First-principles data

Compound  Space group  Case  Theory  Remark  Result  lab value
hcp Gd  P63/mmc, hexagonal  -  DFT (PBE)  -  largest atomic spin magnetic moment 7.009 μ_B  ordered moment 6.44 μB (single crystal, for Gd, local 4f moment by spin density integration, below saturation at unstated measurement temperature, excludes conduction electron polarization, polarized neutron diffraction)
monoclinic NbHf  Cm, monoclinic  -  DFT (PBE)  -  near-Fermi-level density of states (DOS, window half-width ≈ 0.2 eV) 1.446 states/eV per atom  -
Ba3ZrTi2O9  P4mm  -  DFT (PBEsol)  -  volume per atom 13.3 Å³ per atom  -
Sr3HfNb2O9  P4/mmm  -  LAK  doubtful: it includes the strain energy of another functional's geometry  heat of formation -3.26 eV/atom  -
SnGeRhVTe6  -  freestanding sheet, +4.8% biaxial strain in its plane  HSE06 hybrid DFT  -  largest atomic spin magnetic moment 2.049 μ_B  -
Rb2NiTe2  Immm  +1% uniaxial strain along [010]  DFT (PBE)  -  lowest optical phonon frequency at Γ (imaginary shown as negative) 38.68 1/cm  -
trigonal GaBNP  P3m1, trigonal  -  DFT (PBE)  -  bulk modulus K 156 GPa  -
Ti2NbN3  I4/mmm  +0.75% biaxial strain in the (001) plane  DFT-LDA  -  volume per atom 9.7 Å³ per atom  -
anatase TiO2  I41/amd, tetragonal  -  DFT (PBEsol)  -  theoretical bandgap energy 2.04 eV  band gap 3.3 eV (anatase)
rhombohedral AlGaIn2O6  R3, rhombohedral  -4.5% biaxial strain in the (0001) plane  SevenNet-0 (machine-learned potential)  -  strain energy per atom 54.22 meV per atom; average of the two in-plane principal stresses (tension taken as positive) -18.10 GPa  -
Hf2ZrTiN4  Cm  -  DFT (PBEsol)  -  unit-cell parameter a 10.41 Å; lattice constant b 3.145 Å; c 5.462 Å; ρ 10.42 g/cm3; nearest-neighbor distance averaged over all atoms 2.197 Å; β (conventional cell) 100.0 deg  -
orthorhombic Ga6P2AsSb3  Pmm2, orthorhombic  on the lattice of In6P2AsSb3  PBE0  doubtful: the k-mesh, or the interpolation on it, may be too coarse  theoretical bandgap energy 0.66 eV  -
TiPtS2Se2  C2/m  -  MACE-MPA-0 (machine-learned potential)  doubtful: it includes the strain energy of another functional's geometry  heat of formation -0.67 eV/atom  -
orthorhombic GaAlAsBi  I212121, orthorhombic  -  DFT (PBEsol)  -  heat of formation -0.12 eV/atom  -
rhombohedral GaBO3  R-3c, rhombohedral  on the lattice of AlBO3  DFT (PBEsol)  -  static relative permittivity 9.5  -
HfSi2N4  Cc  at 4 GPa  HSE06@PBE  -  theoretical direct band gap 3.370 eV  -
trigonal SnVS4  P3m1, trigonal  on the lattice of VSnSe4  DFT-LDA  -  near-Fermi-level density of states (DOS, window half-width ≈ 0.2 eV) 0.573 states/eV per atom; near-E_F spin polarization 91.00 %; largest atomic spin magnetic moment 1.122 μ_B  -
La2RuAlO6  R-3  -  LDA (VWN)  -  near-Fermi-level density of states (DOS, window half-width ≈ 0.2 eV) 0.479 states/eV per atom; near-E_F spin polarization -73.18 %; largest atomic spin magnetic moment 0.588 μ_B  -
double perovskite InAgCs2F6  Fm-3m, cubic  -  PET-MAD-S 1.6+D3(BJ) (machine-learned potential)  -  volume per atom 18.4 Å³ per atom  -
trigonal TaMoSTe3  P3m1, trigonal  -  PBE+D3(BJ)  -  ρ 8.307 g/cm3; nearest-neighbor distance averaged over all atoms 2.643 Å; unit-cell parameter a 3.471 Å; c 13.25 Å; average distance from the Ta site to its 3 nearest neighbors 2.470 Å  -
Sn3SiO8  R-3  +0.8% biaxial strain in the (0001) plane  rigid-ion Morse (force field)  -  volume per atom 10.4 Å³ per atom  -
L12 Pd3Ti  -  -  PET-OMat-S (machine-learned potential)  -  lowest optical phonon frequency at Γ (imaginary shown as negative) 127.2 1/cm  -
cubic CuIr  Pm-3m, cubic  -  WC  doubtful: it includes the strain energy of another functional's geometry  total energy with respect to the CuPt structure type 200.4 meV per atom  -
orthorhombic Sn3GeO8  Cmmm, orthorhombic  -1% uniaxial strain along [010]  DFT (PBEsol)  -  hole eff. mass (directional harmonic avg.) 1.401 m0; strain energy per atom 1.503 meV per atom; σ (uniaxial, tension positive) -3.761 GPa  -